Formula  Method  Remark  Result
AlSb/In0.125Ga0.875As0.25Sb0.75 heterostructure, (001) orientation, at the in-plane lattice constant of InAs  HSE06 with spin–orbit coupling  -  conduction band offset (In0.125Ga0.875As0.25Sb0.75 relative to AlSb) -0.731 eV; valence band offset (AlSb relative to In0.125Ga0.875As0.25Sb0.75) -0.344 eV; theoretical energy gap of AlSb 1.419 eV; theoretical energy gap of In0.125Ga0.875As0.25Sb0.75 0.344 eV
Ibam Ba2ZnSb2(010) on F-43m BAs(110)  r2SCAN+rVV10  -  W_sep 0.62 J/m2; shortest nearest-neighbour distance across the interface 2.57 angstrom; interfacial dipole shift -1.95 eV
a-Al2O3–crystalline MoZn interface, with 2 interfacial O atoms per nm²  r²SCAN  a learned potential made the glass; this method failed its lab check  effective work function of the metal on the dielectric 4.338 eV
CuAu(101) on WO2(100) (tugarinovite structure)  r2SCAN+rVV10  -  W_sep 1.41 J/m2; work of adhesion W_ad (at most 2γ_metal) 1.41 J/m2; angle of contact 90 degrees; interlayer distance at the interface 1.96 angstrom
I4/mmm In(101) on P3221 CaIr2P2(0001)  r2SCAN+rVV10  this method failed a lab check: work of separation  W_sep 1.65 J/m2
a-HfO2–largely disordered Zn3W interface, with 4.5 interfacial O atoms per nm²  r2SCAN with HSE06 band edges  a learned potential made the glass; doubtful  E_F − E_v at the interface 3.568 eV
Ir(001)–graphite-structured C(0001) interface  r2SCAN+rVV10  -  interlayer distance at the interface 2.15 angstrom
film of CaMg2Bi2(0001) on CaIn2P2(0001)  r2SCAN+rVV10  -  W_sep 1.10 J/m2; shortest nearest-neighbour distance across the interface 2.81 angstrom; interfacial dipole shift -1.11 eV
SrTa4O11(10-12) grown on CaCl2(010)  r2SCAN+rVV10 with HSE06 band edges  -  valence band offset (SrTa4O11 relative to CaCl2) -0.09 eV; conduction band offset (SrTa4O11 relative to CaCl2) -2.22 eV
film of TaN(10-11) (P-6m2) on KErTe2(0001)  r2SCAN+rVV10  -  shortest nearest-neighbour distance across the interface 3.17 angstrom; interfacial dipole shift 2.47 eV
V2AlC(0001)/SnO2(101) interface  r2SCAN+rVV10 with HSE06 band edges  this method failed a lab check: a barrier's change between two metals on one substrate  E_c − E_F at the interface -0.19 eV; E_F − E_v at the interface 3.04 eV
hexagonal NbN(10-10)/FeSi(100) interface  r2SCAN+rVV10 with HSE06 band edges  this method failed a lab check: a barrier's change between two metals on one substrate  E_c − E_F at the interface 0.80 eV; E_F − E_v at the interface 0.66 eV